At the optB88-vdW//rev-vdW-DF2 level, the surface reaction CO* → C* + O* over the Al-terminated (100) plane of NiAl (remark: the same calculation in rev-vdW-DF2 missed its lab check) shows a barrier height from the adsorbed reactant to the transition state of 0.38 eV and an E_TS relative to the gas-phase reactant of -1.46 eV.
At the r2SCAN ΔSCF on HSE06 geometries level, an added F atom (bonded to 1 Si at 1.61 Å; 0.3 Å into the amorphous SiO2 from the interface) at a Si dangling bond (backed by two Si and one Ge) with added F (charge 0; 0.3 Å into the Si0.75Ge0.25 from the interface) in a stack of SiO2 on Si0.75Ge0.25(110) pseudomorphic to Si (remark: atoms' shifts narrowly missed their lab check; one small model of the interface) shows a F 1s line position on the binding-energy scale (Si0.75Ge0.25 VBM at zero, calibrated to one measured line) of 685.20 eV.